DFT results

The (001) surface of VW2 in I4/mmm (4.6 Å film) was studied in DFT (r2SCAN), where its average nearest-neighbor distance equals 2.512 Å, its separation of the film's two opposite outermost atomic planes equals 2.504 Å and its shortest interatomic distance equals 2.504 Å.